Task: estimate the PBEsol result for the (10-10) surface of MgScPd4Ga2 in R-3m (3.8 Å film).
Answer: surface energy σ 1.43 J m⁻²

Q: What does PET-OMat-S (machine-learned potential) give for the (010) facet of Au6CuAl2 in Fmmm, orthorhombic (t_film = 11.2 Å)?
A: The surface energy σ is 0.66 J m⁻².

Q: What does r2SCAN give for the (110) surface of HoVO4 in I41/amd (7.5 Å film) (remark: doubtful: the reference from which the result counts may be unsound)?
A: The surface energy σ is 0.26 J m⁻².

Task: estimate the BLYP result for the (100) surface of TaRh2Zn in I4/mmm (4.1 Å film) (remark: doubtful: it includes the strain energy of another functional's geometry).
Answer: surface energy σ 1.38 J m⁻²

Q: What does HISS give for the (11-20) facet of InGa3P3As in R3m, rhombohedral (t_film = 4.0 Å) (remark: doubtful: it includes the strain energy of another functional's geometry)?
A: The surface energy σ is 0.59 J m⁻².

Task: estimate the EAM (force field) result for the (100) surface of Fe2Pd8Au in C2/m (13.2 Å film).
Answer: surface energy σ 1.80 J m⁻²

Q: What does r2SCAN give for the (010) facet of YCuO3 in Pbcm, orthorhombic (t_film = 6.1 Å)?
A: The surface energy σ is 1.19 J m⁻².

Task: estimate the r2SCAN result for the (11-20) facet of Ba2TlPCl2 in P-6m2, hexagonal (t_film = 4.4 Å).
Answer: surface energy σ 0.36 J m⁻²

Task: estimate the PBEsol result for the (100) facet of Ca2Pd2Ge in C2/c, monoclinic (t_film = 9.4 Å).
Answer: surface energy σ 0.98 J m⁻²

Q: What does r²SCAN+D3(BJ) give for the (010) surface of CuBiO2 in C2/m (3.6 Å film)?
A: The surface energy σ is 0.40 J m⁻².

Q: What does MEAM (force field) give for the (010) facet of MnFe4 in Fmmm, orthorhombic (t_film = 7.8 Å)?
A: The surface energy σ is 2.18 J m⁻².

Q: What does HSE12s give for the (100) surface of Na2CrO4 in I-42m (13.8 Å film) (remark: doubtful: it includes the strain energy of another functional's geometry)?
A: The surface energy σ is 0.30 J m⁻².

Task: estimate the vdW-DF3-opt1 result for the (110) facet of Ca2LaRh in Cmcm, orthorhombic (t_film = 11.2 Å) (remark: doubtful: it includes the strain energy of another functional's geometry).
Answer: surface energy σ 0.93 J m⁻²

Q: What does PET-MAD-S 1.6 (machine-learned potential) give for the (010) surface of In2Al3As5 in Cm (8.3 Å film)?
A: The surface energy σ is 0.70 J m⁻².

Task: estimate the vdW-DF2 result for the (100) surface of Cu2GeSSe2 in Cmc21 (17.3 Å film) (remark: doubtful: it includes the strain energy of another functional's geometry).
Answer: surface energy σ 0.22 J m⁻²

Task: estimate the r2SCAN result for the (100) facet of RbMgAgTe2 in I-4m2, tetragonal (t_film = 6.7 Å).
Answer: surface energy σ 0.47 J m⁻²